BeCdSi₂P₄ [I4̄], indium atom occupying a cadmium lattice site (In_Cd); a hydrogen-like model (on r2SCAN's band mass) (remark: a hydrogen-like estimate); HSE06 donor charge transition level below the conduction band minimum 0.04 eV; distance of the deepest charge transition level from the closer band edge, calculated with HSE06 0.04 eV
InNb₃O₉ [P2₁]; r²SCAN; density ρ 5.66 g cm⁻³; decomposition energy ΔE_d (compound minus competing phases) 58 meV/atom; cohesive energy (E_coh) 6.29 eV/atom
Ge3P4 [P-43m]; r2SCAN+rVV10; cell volume per atom 20.1 Å³ per atom
Zr2CN [R-3m], (10-14) surface, slab: large; r²SCAN; energy of adsorption of NH₃ (r²SCAN meta-GGA) -0.76 eV
Fe₆Ga₂B [Fm3̄m]; r²SCAN; bulk modulus K 152 GPa
Ca₂HfO₄ [Pbam]; r2SCAN+rVV10; cell volume per atom 12.9 Å³ per atom
ordered Sn₀.₂₅Ge₀.₇₅O₂ [P3₂21]; r²SCAN; bulk modulus K 33 GPa
Cs2HgGeTe4 [I-42m]; r2SCAN+rVV10; shear modulus of elasticity 9 GPa; modulus of elasticity 24 GPa
ordered HgTe₀.₇₅Se₀.₂₅ [I4̄2m]; r2SCAN+rVV10; cell volume per atom 33.2 Å³ per atom
HgCd4S5 [R3m], Sb on S's site; r2SCAN, against HSE06's band edges; donor energy level below the bottom of the conduction band 0.67 eV; defect acceptor level above the valence band edge 0.94 eV; deepest defect transition level, from the nearer of the VBM and CBM 0.67 eV
CeB₂C [R3̄m]; r²SCAN; maximum on-site magnetic moment 0.61 μB; saturation magnetization 0.00 T; absolute value of the spin polarization at E_F 0.00 %; energetic preference for ferromagnetism over the lowest-lying alternative ordering -10 meV per magnetic atom
Sr2AuSb [Fm-3m]; G0W0 with spin-orbit coupling; calculated VBM–CBM gap 0.80 eV
CdAlSbSe [Pca2₁]; DD-RSH-CAM with spin-orbit coupling; calculated difference between the lowest direct and fundamental band gaps (E_dir − E_g) in DD-RSH-CAM 0.00 eV
Sr4Zr4O11 [Pm], interstitial He; r²SCAN; E_b of one added He atom -1.37 eV; V(host + one He atom) − V(host) 3.8 Å³; change in total magnetization of the cell upon insertion of one He atom 0.00 μB
Pt₉Zn₂Sb [P4/mmm], selenium interstitial defect (Seᵢ); r²SCAN; V(host + one Se atom) − V(host) 27.3 Å³; change in total magnetization of the cell upon insertion of one Se atom 0.00 μB
Sr3Cu2Sc2O5S2 [I4/mmm]; HSE06; HSE06 Fermi surface complexity factor for electrons 0.9; m_e* (HSE06, lightest direction) 0.38 m₀; HSE06 conduction-band effective mass in the heavy-mass direction 0.50 m₀; smallest HSE06 direct gap between the first and second conduction bands near the band edge 0.60 eV; assured N_v*K* for electrons (HSE06) 0.9; assured HSE06 electron DOS effective mass 0.39 m₀
Cs₂WO₄ (100) surface [Pnma]; r2SCAN+rVV10; E_surf 0.37 J/m^2
LaPd6Si4 [P-6m2]; LDA; enthalpy of formation -0.87 eV/atom
FeCo6Al5 [P-3m1]; r²SCAN; enthalpy of formation -0.47 eV/atom
Mg₈V₅O₁₆ [P1]; r2SCAN+U; cell volume per atom 10.1 Å³ per atom
TiMoN₂ (101̄0) surface [P6̄m2]; r²SCAN; E_surf 1.77 J/m^2
ordered MgTe₀.₇₅Se₀.₂₅ [P4̄m2]; r2SCAN+rVV10; elongation of the Wulff shape 1; flatness of the Wulff polyhedron 1.02; surface area fraction of the dominant form on the equilibrium crystal shape 67 %; mean surface energy of the equilibrium morphology 0.491 J/m^2; energy of formation for a particle 5 nanometres in size -0.994 eV/atom; Wulff crystal sphericity 0.91
La₅Sb₄S (001) surface [I4/m]; r2SCAN+rVV10; work function 3.40 eV
K₁₆PbSi₇Se₈S₁₆ [Cm]; r2SCAN+rVV10; density ρ 2.65 g cm⁻³; decomposition energy ΔE_d (compound minus competing phases) 37 meV/atom; cohesive energy (E_coh) 3.74 eV/atom